DFT results

The band of the bend of NH bonded to two Si (one mode per cell) at the reacting site after the step N-MoF5* + N2H4 → N-MoF4(NHNH2)* + HF (earlier: MoF6 binds at N-H and loses F as HF; one surface proton had also moved) on (0001) surface of β-Si<sub>3</sub>N<sub>4</sub> bearing 6.0 NH<sub>2</sub> and 6.0 NH per square nanometer (computational cell 1.5 nm² in area) was studied in r²SCAN+rVV10 (remark: such values missed their lab check in r2SCAN+rVV10; the product may have lower forms), where its harmonic normal-mode frequency equals 1185 cm-1 and its harmonic wavenumber after deuteration (H → D) equals 1015 cm-1.
the solution-phase process Si(NH<sub>2</sub>)<sub>3</sub>(N(CH<sub>3</sub>)(SiH<sub>3</sub>)) + HF → SiH<sub>3</sub>(NHCH<sub>3</sub>) + SiF(NH<sub>2</sub>)<sub>3</sub> (solvent: water) (non-ionized species at 1 mol·L⁻¹ in pure water, solvent not modeled explicitly) was studied in LC-ωPBE-D3(BJ)/SMD//B3LYP-D4 (remark: checked against only a few measurements; the continuum hydrates HF too weakly), where its reaction free energy at 25 °C equals -90.4 kJ mol⁻¹.
Within LAK on r²SCAN geometries, an In atom (with a share of the trapped electrons; neighbours O at 2.12, 2.25, 2.26 and 2.30 Å; nearest metal Zn at 2.90 Å; 2.6 Å from the defect) at interstitial H (charge -1; as a hydroxyl; nearest metals In at 2.6 Å, Zn at 2.6 Å, In at 2.6 Å, In at 2.6 Å and Zn at 2.7 Å) in a-In–Ga–Zn–O with cation ratio In:Ga:Zn = 2:1:1 (remark: such values missed their lab check, which had only other elements; a learned potential made the glass; it may ionize in a larger cell; metals trap two of the electrons, and in HSE06 such forms are almost never as stable as charge +1) is found to have a ¹¹⁵In quadrupolar coupling constant C_Q of -157 MHz and an asymmetry parameter η of the electric field gradient tensor of 0.77.
The reaction Al* + 3 F* + Hacnac(g) → Al vacancy + AlF2(acnac)(g) + HF(g) (acnac = 4-iminopent-2-en-2-olate) at a top Al atom (originally bonded to 5 F) on α-AlF<sub>3</sub>(01-12) at its fivefold-coordinated site (periodic surface cell, 1.92 nm² in area) was studied in HSE06-D3(BJ)//r²SCAN+rVV10 (remark: r2SCAN+rVV10 missed its lab check on which materials etch), where its overall reaction energy per atom removed equals 4.14 eV.